Calculated properties

trigonal RhGe4 (P3121), (10-10) surface, 8.9 Å film / WC / average DOS within approximately ±0.2 eV of the Fermi level 0.335 states/eV per atom